DFT results

formula & case & functional & remark & change in adsorption energy from the clean surface (positive if weaker) [eV] \\
\hline
N₂ on Ru(0001) with 1.3 cod nm⁻² preadsorbed & 1.59 nm² cell, cod: 1,5-cyclooctadiene & RPBE//rev-vdW-DF2 & the same calculation in rev-vdW-DF2 missed its lab check on clean surfaces; the clean surface's cell may differ in width & -0.01 \\